Calculated properties

We ran r²SCAN+rVV10 on the removal of one surface atom as Ta(g) on Ta(110) slab, initially bare, with Cl surface coverage of 13.0 atoms per square nanometre (0.92 nm² cell) (remark: not checked against measurements; an upper bound) and found that its removal energy (at the easiest site found, with any ligands taken from the surface) is 10.41 eV.

We ran rev-vdW-DF2//r²SCAN+rVV10 on the removal of one surface atom as PO(g) on O-covered InP(110) at a coverage of 4.1 O atoms/nm², starting from the clean surface (1.47 nm² cell) (remark: not checked against measurements; a rebuilt layer, which a real surface needn't reach; an upper bound) and found that its removal energy (at the easiest site found, with any ligands taken from the surface) is 4.38 eV.

When the removal of one surface atom as AlCl3(g) on α-Al2O3(1-102) (initially bare) after replacement of 6.6 O/nm² with 2 Cl per O (1.22 nm² cell) is calculated with r²SCAN+rVV10 (remark: not checked against measurements; a rebuilt layer, which a real surface needn't reach; an upper bound), the removal energy (at the easiest site found, with any ligands taken from the surface) is 1.36 eV.

When the removal of one surface atom as SiH(g) on Si0.5Ge0.5(100) with the buckled-dimer p(2×2) reconstruction, originally bare, with an adsorbed H density of 3.3 atoms nm⁻² (1.23 nm² cell) is calculated with RPBE//r²SCAN+rVV10 (remark: not checked against measurements; an upper bound; one random arrangement of the alloy), the removal energy (at the easiest site found, with any ligands taken from the surface) is 5.24 eV.